DFT results

According to MACE-MPA-0 (machine-learned potential), rhombohedral PdNiO2 (palladium nickel oxide) (R-3m, No. 166) ((0001) plane strained biaxially by +1%, remaining dimensions unchanged) (remark: without LO-TO splitting) has a highest phonon wavenumber at q = 0 (without LO–TO splitting) of 521 1/cm.
According to LDA+U, tetragonal SrAg2O2 (strontium silver oxide) (I41/amd, No. 141) (remark: without LO-TO splitting) has a highest phonon wavenumber at q = 0 (without LO–TO splitting) of 569 1/cm.
At the GW (G0W0@HSE06) level, monoclinic Ba2CdB2O6 (C2/m, No. 12) (uniaxial [010] strain of +2%) shows a computed band gap of 5.91 eV.
According to DFT (PBEsol), monoclinic ordered Si0.5Ge0.375Sn0.125 (Cm, No. 8) (-1% isotropic strain within the (001) plane) has a maximum first-shell Ge–neighbour separation r_max of 2.592 Å and a (001) out-of-plane strain of 0.602 %.
At the MACE-MPA-0 (machine-learned potential) level, Zn2HfSnO6 (P21/c) shows an isotropic shear modulus μ (Hill approximation) of 83.06 GPa, an isotropic Young's modulus in the Voigt–Reuss–Hill (VRH) scheme of 215.5 GPa, an ω_max(Γ) of the simulation cell of 703.7 1/cm, a Voigt-Reuss-Hill Poisson ratio ν_VRH of 0.297, a speed of sound (longitudinal, polycrystalline) of 6.167 km s⁻¹ and a polycrystalline transverse sound velocity of 3.314 km s⁻¹.
According to RPA@r²SCAN, AuPAs (P3m1) has a formation enthalpy of 0.19 eV/atom.
According to HSE06 hybrid DFT, MoCu6Zn (P4/mmm) has a bulk modulus K of 140 GPa.
According to mBEEF, tetragonal Hf2SnSb3 (hafnium tin antimonide) (P-4m2, No. 115) has a mean density of states in a window of roughly ±0.2 eV centred on EF of 0.322 states/eV per atom.